Compound & Symmetry & Case & Functional & Remark & E$_{surf}$ [J/m2] \\
\hline
Cu2 Gd1 Si2 & #139 & (100) surface plane, 4.0 Å thick film & r2SCAN & doubtful: it includes the strain energy of another functional's geometry & 1.67 \\
Ge1 In2 La3 & #164 & (10-10) surface plane, 18.6 Å thick film & AM05 & doubtful: it includes the strain energy of another functional's geometry & 0.97 \\